Computed values

Li3Ti8Co8NiSn3Sb5 (space group R3m) by r2SCAN+rVV10 → energy of formation -0.48 eV per atom
BaGeAs2O6 (space group P-3m1) by hybrid DFT (HSE06) → energy of formation -1.70 eV per atom
Tl2ReO3F3 (space group P3m1) by r2SCAN+rVV10 → energy of formation -2.00 eV per atom
Hf5N4 (space group I4/m) by DFT (r2SCAN) → energy of formation -1.74 eV per atom
MgCuGe (space group P4/nmm) by DFT (PBEsol) → energy of formation -0.21 eV per atom
Cu5S2Cl3 (space group Cm) by DFT (r2SCAN) → energy of formation -0.48 eV per atom
Hf13Zr4C8 (space group P3m1) by DFT (r2SCAN) → energy of formation -0.71 eV per atom
ZnGaAlGeN4 (space group I-4) by hybrid DFT (HSE06) → energy of formation -0.63 eV per atom
Ba2Ta6Nb9O32 (space group R-3) by DFT (r2SCAN) → energy of formation -2.98 eV per atom
Co4Sn3Sb6S3 (space group R-3) by DFT (r2SCAN) → energy of formation -0.22 eV per atom
hafnium oxide (HfO2) (space group Pnma) by r2SCAN0 → energy of formation -3.73 eV per atom [lab value: HfO2 (monoclinic, P21/c): formation enthalpy -1144.7 kJ/mol (298 K)]
Ti4VC5 (space group C2/m) by DFT (r2SCAN) → energy of formation -0.90 eV per atom
hexagonal Ge2Sb2Te5 (space group P-3m1) by rev-vdW-DF2 → energy of formation -0.11 eV per atom [lab value: formation enthalpy -96.16 kJ/mol (layered tetradymite-like, 298 K, silver-saturated, extrapolated from 455-505 K, EMF of galvanic cells)]
Rb4Mg3Hg3Te8 (space group I222) by r2SCAN+rVV10 → energy of formation -0.87 eV per atom
orthorhombic MgGeN2 (space group Pna21) by DFT (r2SCAN) → energy of formation -0.73 eV per atom
YTaNb2O6 (space group Cmcm) by DFT (r2SCAN) → energy of formation -2.99 eV per atom
strontium aluminum tantalate (Sr2AlTaO6) (space group P6_3mc) by hybrid DFT (HSE06) → energy of formation -3.09 eV per atom
CaLa2C6 (space group P2_1/c) by DFT (r2SCAN) → energy of formation -0.32 eV per atom
Sc6SiS5 (space group C2/m) by DFT (r2SCAN) → energy of formation -1.92 eV per atom
SrMg2N2 (space group P-3m1) by hybrid DFT (HSE06) → energy of formation -0.71 eV per atom
Ba3ScRuO6 (space group R-3c) by DFT (r2SCAN) → energy of formation -2.75 eV per atom
Zn2TiNbO6 (space group R-3) by DFT (r2SCAN) → energy of formation -2.46 eV per atom
Zr3Zn4Al5 (space group Pmmm) by DFT (r2SCAN) → energy of formation -0.49 eV per atom
Bi2GeS4 (space group R-3m) by r2SCAN+D4 → energy of formation -0.34 eV per atom
BeB6C (space group C2/m) by DFT (r2SCAN) → energy of formation -0.19 eV per atom
Sc6Os6Ge4BAs (space group P-62m) by DFT (r2SCAN) → energy of formation -0.72 eV per atom
FeRuP8 (space group P-1) by DFT (r2SCAN) → energy of formation -0.24 eV per atom
aluminum diboride (AlB2) (space group P6/mmm) by DFT (PBEsol) → energy of formation -0.07 eV per atom [lab value: formation enthalpy -67 kJ/mol (hexagonal)]
Ni4Be8Ge (space group I4/m) by DFT (r2SCAN) → energy of formation -0.26 eV per atom
hexaindium heptasulfide (In6S7) (space group P2_1/m) by DFT (r2SCAN) → energy of formation -0.71 eV per atom
Ba2InO3F (space group P4/nmm) by hybrid DFT (HSE06) → energy of formation -2.61 eV per atom
Sr3Ca6Sn2GeS12 (space group P3m1) by r2SCAN+rVV10 → energy of formation -1.96 eV per atom